| Crystal | Symmetry | Theory | Hole effective mass m_h* harmonically averaged over directions [m_0] |
|---|---|---|---|
| Mg₅SSeTe₃ | R3m | SCAN+rVV10 | 0.576 |
| As₄O₂S₂TeSe | Cm | r²SCAN+D3(BJ) | 0.509 |